With r2SCAN+rVV10, we obtain for an unsupported 6-cation-layer ZrO<sub>2</sub> (001) slab cleaved from the monoclinic P21/c phase (2×1 cell with bare faces: 1 Mg substituted for Zr, 1 V_O, 54 Å² cell, dopant layer = 2nd cation layer from the surface) (remark: this method missed its lab check; the doped film is only metastable with the dopants in the middle) a segregation energy relative to the film midplane, with E<sub>seg</sub> < 0 meaning segregation is favourable of -0.516 eV per Mg.

With r2SCAN+rVV10, we obtain for a free-standing (01-12) film of 8 cation layers cut from α (corundum, R-3c) Al2O3 (indexed on a 4.8 × 4.8 × 13.0 Å cell, 2×2 cell, bare, doped with 2 Mg for Al and 1 O vacancy per 97 Å² cell, dopants in the outermost cation layer) (remark: this method missed its lab check) a segregation energy relative to the film midplane, with E<sub>seg</sub> < 0 meaning segregation is favourable of -1.309 eV per Mg.